DFT-r2SCAN gives In₂Sc₃BN₆ in Pm a formation energy of -0.98 eV per atom.
MACE-MPA-0 (machine-learned potential) predicts that Bi2HfN2S2 in I4/mmm has a formation energy of -0.41 eV per atom.
DFT (LDA) predicts that ZnCuSn₂O₆ in R3 (remark: doubtful: it includes the strain energy of another functional's geometry) has a formation energy of -1.51 eV per atom.
DFT-PBEsol gives SrPd2In in Pmma a formation energy of -0.60 eV per atom.
DFT-r2SCAN predicts that Mn₃CuAl₄ in Pmmm (remark: doubtful: it includes the strain energy of another functional's geometry) has a formation energy of -0.22 eV per atom.
PET-OMat-S (machine-learned potential) gives In₂Tl₂Al₃Sb₇ in R3m a formation energy of -0.03 eV per atom.
DFT (LDA) gives BaGa₄O₇ in Pmn2₁ (remark: doubtful: it includes the strain energy of another functional's geometry) a formation energy of -2.23 eV per atom.
DFT (LDA) predicts that ZrNiSi in P-62m (remark: doubtful: it includes the strain energy of another functional's geometry) has a formation energy of -0.89 eV per atom.
SevenNet-l3i5 (machine-learned potential) gives Ca2ZrBiO6 in P21/c a formation energy of -2.52 eV per atom.
DFT (LDA) gives Re₃Se₂Te₄ in P6̄m2 (remark: doubtful: it includes the strain energy of another functional's geometry) a formation energy of 0.13 eV per atom.
DFT-PBEsol predicts that La4PdO8 in Cmmm has a formation energy of -2.73 eV per atom.
PET-OMat-S (machine-learned potential) gives Ca2InBi5 in I4/mmm a formation energy of -0.37 eV per atom.